Calculations on L21 HfNi₂Al(110) surface (8.5 Å film) with r2SCAN meta-GGA (remark: doubtful: it includes the strain energy of another functional's geometry) yield a surface formation energy of 1.91 J/m^2.
With r2SCAN meta-GGA, we obtain for Al3 Sc2 Zn1(10-10) surface (space group P6₃/mmc) (9.2 Å film) a surface formation energy of 1.44 J/m^2.
Calculations on Co2 Fe3 Mn1(010) surface (space group Cmmm) (17.9 Å film) with DFT-LDA (remark: doubtful: it includes the strain energy of another functional's geometry) yield a surface formation energy of 3.28 J/m^2.
With vdW-DF3-opt1, we obtain for Ir1 Sc1 Ti1(10-10) surface (space group P-62m) (9.4 Å film) (remark: doubtful: it includes the strain energy of another functional's geometry) a surface formation energy of 2.25 J/m^2.